Computed values

| Compound | Symmetry | Case | Method | ε_⊥ (normal to the (0001) plane) [%] |
|---|---|---|---|---|
| trigonal HgCd2S3 | P3m1 | (0001)-plane biaxial strain: +2% | PBE | -1.629 |
| Hf2CN | R-3m | -1% biaxial strain in the (0001) plane | PBEsol | 0.608 |
| hexagonal Zn2Sc2CP2 | P-6m2 | (0001)-plane biaxial strain: -3.6% | PBE | 1.135 |
| trigonal SnTiSe4 | P3m1 | (0001)-plane biaxial strain: -1% | PBE+D3(BJ) | 0.657 |
| α-Ta2C | P-3m1 | +2% biaxial strain in the (0001) plane | PBEsol | -1.085 |
| wurtzite CdTe | P63mc | -0.8% biaxial strain in the (0001) plane | PBEsol | 0.629 |
| L1₁-ordered CuPt | - | (0001)-plane biaxial strain: -1% | r2SCAN | 0.870 |
| rhombohedral Mg4TeSe3 | R3m | (0001)-plane biaxial strain: -1% | PBE | 0.759 |
| Al2PAs | R3m | +4.5% biaxial strain in the (0001) plane | PBEsol | -2.272 |
| rhombohedral Ga2In2SSe3 | R3m | (0001)-plane biaxial strain: -0.8% | PBE+D3(BJ) | 0.566 |
| rhombohedral GaIn3O6 | R3 | (0001)-plane biaxial strain: -1% | PBEsol | 1.014 |
| rhombohedral AlGaIn2O6 | R3 | (0001)-plane biaxial strain: -0.8% | PBE | 0.668 |
| PtCuAl3 | P3m1 | +2% biaxial strain in the (0001) plane | PBE | -0.780 |
| rhombohedral NbZr3C4 | R-3m | (0001)-plane biaxial strain: +2% | PBEsol | -1.198 |
| rhombohedral Ga2InN3 | R3 | (0001)-plane biaxial strain: +1.2% | PBE | -0.655 |
| rhombohedral Ge2Bi2Te5 | R3m | (0001)-plane biaxial strain: +2% | rev-vdW-DF2 | -1.718 |